Calculated properties

1. 4H-silicon carbide, arsenic interstitial (Asᵢ): DFT-r2SCAN (remark: the guest may have taken a host atom's site; this charge state isn't settled) Bader charge of the As atom (defect charge +1) -2.01 e